P diffusing interstitially in 4H-SiC (+3 charge state) was studied in r2SCAN (remark: this method missed its lab check), where its migration barrier in the (0 0 1) plane equals 1.57 eV.